Compound & Symmetry & System & Functional & DOS within ~0.2 eV of EF [states/eV per atom] & Mean magnitude of the group velocity on the Fermi surface [10⁵ m/s] \\
\hline
Ta₂Ag & P3̄m1, no. 164 & on the lattice of Mo2Ag & PBEsol+SOC & 0.987 & 3.585 \\